Simulation summary

Compound & Symmetry & System & Functional & Remark & Result \\
\hline
SiO$_{2}$/Si$_{3}$N$_{4}$ & - & O atom (bonded to 2 Si at 1.63 to 1.70 Å with an angle of 132°; 1.6 Å from the defect's centre; 0.7 Å into the amorphous Si3N4 from the interface) at a regular Si atom (as a self-trapping site) (charge -2; 1.0 Å into the amorphous Si3N4 from the interface) in a stack & PBEsol ΔSCF on HSE06 geometries & atoms' shifts narrowly missed their lab check; one small model of the interface; a lower structure may be missing; includes this model's interface dipole & core-level O 1s binding-energy shift (relative to the mean line inside the amorphous SiO2 without the defect) -2.38 eV; initial-state part of the O 1s shift (relative to the mean line inside the amorphous SiO2 without the defect) -1.58 eV; final-state (screening) part of the O 1s shift (relative to the mean line inside the amorphous SiO2 without the defect) -0.80 eV \\
wurtzite-phase Al$_{0.67}$Sc$_{0.33}$N (0001) layer between two grounded Ru (0001) contacts & - & 8 cation planes thick, ordered alloy with zigzag chains of the rarer cation, hcp Ru strained to fit the film, abrupt single-domain model, with 1/3 N removed for each outermost cation at its top interface, polarized toward the top interface & r2SCAN+rVV10 & the same calculation in HSE06 missed its lab check & electron barrier (interface that the polarization points away from) 1.37 eV; electron barrier (interface that the polarization points toward) 0.84 eV; hole barrier (interface that the polarization points away from) 1.83 eV; hole barrier (interface that the polarization points toward) 2.36 eV \\
parallel heterobilayer of MgBr$_{2}$ on GaSe with AbbA BcA stacking & - & sites lettered from the bottom, anions in capitals, strained to a common lattice & LDA & not checked against measurements & valence band maximum relative to the vacuum above -5.819 eV; conduction band minimum relative to the vacuum above -3.813 eV \\
Al$_{3}$YN$_{4}$ & Cm & K-for-Al substitution, an ordered alloy, on the 2a site with 4 N neighbours at a mean 1.95 Å & r2SCAN & this charge state isn't settled & Bader charge of the K atom (defect charge +4) 0.77 e; Bader charge of the K atom (defect charge +3) 0.76 e; Bader charge of the K atom (defect charge -2) 0.70 e \\
free-standing (101)-oriented anatase TiO$_{2}$ film (I41/amd, 6 cation layers thick) & - & 2×1 cell, bare, doped with 1 Al for Ti and 1 interstitial H per 39 Å² cell, dopants in the second cation layer & PBEsol on r2SCAN+rVV10 geometries & not checked against measurements & solution energy (taking up corundum and H2O and giving off rutile TiO2) 0.055 eV per Al; change on doping in the vacuum-level step (face near the dopants minus far face) -0.10 eV \\
an O vacancy near the interface of GeO2 on Ge(001) & - & 0.4 Å into the amorphous GeO2 from interface 1, at a site bonded to 2 Ge & HSE06 & one site in one model; a metastable level; this method missed its lab check & transition level above valence band of Ge (-1/-2) 0.56 eV; transition level below conduction band of Ge (-1/-2) 0.10 eV; transition level above valence band of amorphous GeO2 (-1/-2) 4.10 eV; transition level below conduction band of amorphous GeO2 (-1/-2) 1.08 eV \\
CH$_{3}$ on Ni-terminated δ-Ni$_{2}$Si(100) (b < a < c setting) with 5.7 Cl nm⁻² preadsorbed & - & 1.05 nm² cell & RPBE//rev-vdW-DF2 & the same calculation in rev-vdW-DF2 missed its lab check on clean surfaces & adsorption energy (negative if bound) -1.54 eV; change in adsorption energy from the clean surface (positive if weaker) 0.10 eV \\
a-InGaZnO (In:Ga:Zn = 1:1:2) & - & O atom (neighbours Zn at 1.92 Å (which has 4 O), Zn at 1.96 Å (3 O), Zn at 1.98 Å (3 O), In at 2.20 Å (5 O); 2.82 Å from the defect) at an O vacancy holding two H (charge 0; as two H on metals; the missing O was bonded to 1 Ga and 2 Zn; nearest metals Ga at 1.9 Å, Zn at 1.9 Å, Zn at 2.1 Å, Zn at 3.1 Å and Ga at 3.3 Å) & LAK ΔSCF on r2SCAN geometries & not checked against measurements; a learned potential made the glass & core-level O 1s binding-energy shift (relative to its element's mean in the defect-free film) 0.14 eV \\
a-InGaZnO (In:Ga:Zn = 2:1:3) & - & In atom (bonded to 6 O; 3.26 Å from the defect) at an O vacancy holding two H (charge 0; as two H on metals; the missing O was bonded to 4 In; nearest metals In at 2.2 Å, In at 2.3 Å, In at 2.4 Å, In at 2.8 Å and Zn at 3.0 Å) & HSE06 on r2SCAN geometries & such values missed their lab check, which had only other elements; a learned potential made the glass & quadrupole coupling C_Q of ¹¹⁵In 296 MHz \\
4H-carborundum & - & vanadium-for-Si substitution neighboring a P-for-Si substitution, 4H polytype, charge 0, spin 1, on the quasi-cubic site of Si and the quasi-cubic site of Si, about C1 symmetry, nucleus: V with 4 C at 2.01 to 2.06 Å, part of the defect and with the most spin & PBEsol on HSE06 geometries & not checked against measurements; the sign means little, as η is near 1 & quadrupole coupling eQVzz/h of ⁵¹V 1.35 MHz \\
Ta(CH$_{3}$)$_{3}$Cl$_{2}$* → Ta(CH$_{3}$)$_{2}$Cl$_{2}$* + CH$_{3}$* on I-precovered, Si-terminated TaSi$_{2}$(10$\bar{1}$2) (6.5 I/nm²) & - & 1.53 nm² cell & r2SCAN+rVV10//rev-vdW-DF2 & the same calculation in rev-vdW-DF2 missed its lab check on clean surfaces' barriers; the surface itself rearranges; an adsorbed state may be short-lived; the layer rearranges into a higher form than its reference, and a lower one may exist; the search may have missed a lower arrangement of the layer; only an estimate, as no saddle converged & activation barrier from the adsorbed reactant 1.80 eV \\
antipolar orthorhombic (Pbca) ZrO$_{2}$ co-doped with 3.12 cat.% Ge and 3.12 cat.% Ce & - & stress-free, one quasi-random Zr30GeCeO64 cell & PBEsol & not checked against measurements & shortest edge of the pseudocubic cell 5.032 Å; middle edge of the pseudocubic cell 5.077 Å; longest edge of the pseudocubic cell 5.244 Å \\
zincblende SiGe & F$\bar{4}$3m & vanadium in an interstitial position, an ordered alloy, charge +1, spin 2, about Td symmetry, nucleus: Ge with 4 Si at 2.40 to 2.46 Å and 1 V at 2.81 Å, 2.81 Å from the atom with the most spin, mean of 6 alike & HSE06 & the ground state is unsure; a mean over unlike nuclei or directions & net spin on the atom (in its Voronoi cell) 0.066 electrons; net p spin on the atom (in its PAW sphere) 0.019 electrons; net d spin on the atom (in its PAW sphere) 0.004 electrons \\
fluorinated monoclinic ZrO2(-111), with 18.0 F per nm² & - & etch step *ZrF4 + HCl(g) → *ZrF4-Cl + H (on 1 O), where Cl is shared with Zr (HCl splitting its H-Cl bond), at a site with one Zr that starts bonded to O at 1.97, O at 1.99, O at 2.24, F at 2.02, F at 2.07, F at 2.16 and F at 2.36 Å, 1.33 nm² cell & HSE06-D3(BJ)//r2SCAN+rVV10 & the surface is metastable, as it has a lower form & calculated gap of the thin slab with its surface states (before the step) 5.85 eV; highest occupied level of the slab (before the step, relative to vacuum) -10.49 eV; lowest unoccupied level of the slab (before the step, relative to vacuum) -4.64 eV \\
bare La$_{2}$O$_{3}$(0001) in its hexagonal polymorph & - & ordered monolayer of the alcohol C8H18O (R-OH → RO* + H*, R = octyl, H* on a surface anion) & BEEF-vdW on rev-vdW-DF2 geometries & not checked against measurements; a small difference, which magnifies errors; at one density or more, includes a rearrangement of the surface & reaction energy per added molecule (on going from 2.99 to 3.74 per nm², negative if favourable) -1.1 eV; reaction energy per added molecule (on going from 3.74 to 4.99 per nm², negative if favourable) 0.2 eV \\
the reaction CH3C(O)O* + O* → CH2C(O)O* + OH* on Rh(100) & - & - & optB88-vdW//rev-vdW-DF2 & the same calculation in rev-vdW-DF2 missed its lab check & activation barrier from the separately adsorbed reactants 1.02 eV \\
Nb (columbium) & Im$\bar{3}$m & solute Be atoms & PBEsol on r2SCAN geometries & the same calculation in r2SCAN missed its lab check & equilibrium activation energy of diffusion as an interstitial, from its most stable site 1.84 eV \\
O interstitial (O_i) near the interface, m-HfO$_{2}$(001) on a-SiO$_{2}$ & - & 5.1 Å into the monoclinic HfO2 from interface 2, bonded to 3 Hf + 1 O at charge +2, bonded to 3 Hf at charge -2, Fermi level at the VBM of monoclinic HfO2, against O2 molecules & r2SCAN & one site in one model; not converged with the cell's size; not checked against measurements & formation energy (charge +2) 0.87 eV \\
bixbyite In2O3 & Ia-3 & Os on In's site, charge +1, spin 1, on the In site with 6 O at a mean 2.18 Å, about Ci symmetry, nucleus: In with 6 O at 2.13 to 2.24 Å, 3.36 Å from the atom with the most spin, mean of 2 alike & DD-PBE0 on HSE06 geometries & rough, as it's sensitive to the k-mesh; the isotropic part lacks core polarization & isotropic ¹¹⁵In hyperfine coupling a -6.13 MHz; axial ¹¹⁵In hyperfine coupling b (A∥ = a + 2b) 0.66 MHz \\
wurtzite AlN & P63mc & Tc on Al's site, net spin 4 μB at charge 0 and 5 μB at charge -1, in a metastable form at charge 0 & HISS & from an extrapolated curve; such barriers missed their lab check, and real ones can be far lower & classical capture barrier from the configuration-coordinate curves (hole capture at charge -1) 2.33 eV \\
SiHCl$_{3}$(ads) → SiHCl$_{2}$(ads) + Cl(ads) on Mo$_{3}$Si(110) (Si termination, Br precoverage 7.4 nm⁻²) & - & 1.35 nm² cell & RPBE//rev-vdW-DF2 & the barrier may be too high, as the path starts above the reactants' lowest state; the layer rearranges into a higher form than its reference, and a lower one may exist; a lower path may have been missed & energy of the transition state relative to the gas-phase reactant 3.67 eV \\
excess helium atom in a-Ti$_{42}$Si$_{8}$N$_{50}$ & - & in one cell, at the highest saddle of the easiest endless path, with nearby atoms Ti 1.80, N 1.97, Ti 2.07, Ti 2.11 Å away, without zero-point energy & PBEsol on rescaled r2SCAN geometries & not checked against measurements; a cell of the glass isn't fully settled; the settled glass's own saddles weren't calculated, which makes the barrier unsure; for H in metallic glasses such barriers are mostly above the measured ones; a learned potential made the glass & activation energy of permeation (per atom, from He gas) 2.77 eV; activation energy of diffusion 2.34 eV \\
an extra Ar atom in amorphous WN & - & in one cell, at the most stable site, with nearby atoms N 2.53, N 2.57, W 2.65, N 2.73, N 2.75, W 2.82, N 2.90, W 3.25 Å away & r2SCAN & a learned potential made the glass & vibrational frequency of Ar in the fixed host (lowest of three modes) 165 cm⁻¹; vibrational frequency of Ar in the fixed host (middle of three modes) 213 cm⁻¹; vibrational frequency of Ar in the fixed host (highest of three modes) 311 cm⁻¹ \\
gaseous YCl3(NMe3) & - & name: trichloro(trimethylamine)yttrium & B2GP-PLYP-D3(BJ)//ωB97X-D3(BJ) & not checked against measurements & vertical ionization energy 10.61 eV; adiabatic ionization energy (the cation is in loosely held pieces) 9.10 eV; adiabatic electron affinity 0.25 eV; anion vertical detachment energy 0.78 eV \\
a-InGaZnO (In:Ga:Zn = 1:3:2) & - & O atom (neighbours Ga at 1.81 Å (which has 4 O), Ga at 1.86 Å (4 O), Zn at 1.97 Å (4 O)), defect-free, quenched sample 6, 1 eV broadening, energy scale calibrated to ZnO's measured peak & r2SCAN with half a core hole & such values missed their lab check; a learned potential made the glass & onset of the O K-edge absorption (where the cross-section reaches 0.25 Mb) 533.00 eV; centroid of the O K-edge absorption (over 528 to 548 eV) 539.12 eV; peak energy of the O K-edge absorption (the only peak) 537.0 eV \\
overall reaction ScI$_{3}$(g) + (5/2) SiH$_{3}$Cl(g) = ScSi(s) + (3/2) SiI$_{2}$(g) + (5/2) H$_{2}$(g) + (5/2) HCl(g) & - & - & rev-vdW-DF2 & this method missed its lab check, putting depositions too far uphill & electronic reaction energy 3.84 eV; reaction free energy with each gas at 1 bar (200 °C) 2.06 eV; reaction free energy with each gas at 1 bar (300 °C) 1.73 eV; reaction free energy with each gas at 1 bar (400 °C) 1.38 eV \\
ZnO (zinc monoxide) & - & Rh-for-Zn substitution, charge +2, spin 1/2, about Cs symmetry, nucleus: O with 1 Rh at 1.89 Å and 3 Zn at 2.06 to 2.11 Å, 1.89 Å from the atom with the most spin & HSE06 & - & principal ¹⁷O hyperfine value (smallest in size) 3.30 MHz; principal ¹⁷O hyperfine value (middle in size) 10.8 MHz; principal ¹⁷O hyperfine value (largest in size) -38.9 MHz; core-polarization part of the isotropic ¹⁷O hyperfine coupling 10.2 MHz \\
bare Ru(0001) & - & band of the symmetric Ru-C stretch of CH2 bonded to C and two Ru (one mode per cell) at the reacting site after the step Et* → CH2=CH2* + H* (earlier: Et is adsorbed alone), 1.0 nm² cell & rev-vdW-DF2 & not checked against measurements; the product may have lower forms & infrared intensity (per cell, field normal to the surface) 0.2 km/mol \\
zero-bias junction of w-AlN(0001) with Ti-terminated TiN(111) on both sides & - & 8 cation planes thick, rock-salt TiN strained to fit the film, abrupt single-domain model, with 1/3 N removed for each outermost cation at its top interface, polarized away from the top interface, planes counted from the interface that the polarization points away from & r2SCAN+rVV10 & not checked against measurements & mean cation Bader charge in cation plane 7 2.39 e; mean cation Bader charge in cation plane 8 1.44 e \\
borosilicate glass (Si$_{30}$B$_{8}$O$_{72}$ model, Si:B = 15:4) & - & one He atom, at one cell's bottleneck, in a ring of 8 Si, 2 B and 10 O atoms, centred 2.48 Å from the nearest atom of the undisturbed glass, closest contact He to O 2.55 Å & r2SCAN+rVV10 & not checked against measurements; the glass is a bond-switching model & barrier to permeation (highest point of the easiest path through the glass, relative to the free gas) 0.07 eV; barrier to diffusion (highest point of the easiest path through the glass, relative to the lowest site) 0.11 eV; zero-point correction to the barrier to permeation 0.03 eV \\
NbN (niobium(III) nitride) & P$\bar{6}$m2 & vacancy-mediated Ni diffusion, on Nb's site, paired with a vacancy of Nb & r2SCAN & not checked against measurements; activation energies built on it missed their lab check & migration barrier (within the (001) plane) 2.30 eV; upper bound on the migration barrier (in all three dimensions) 3.49 eV; top of the highest hop in which the guest moves (above the lowest guest-vacancy pair) 1.26 eV \\
MoC (molybdenum monocarbide) & P$\bar{6}$m2 & Sn-for-C substitution, rich limits set by the pure elements or spontaneous vacancies, ignoring other compounds & optB86b-vdW on r2SCAN geometries & not checked against measurements & solution energy (Mo-rich, Sn from bulk Sn) 7.72 eV; solution energy (C-rich, Sn from bulk Sn) 8.17 eV \\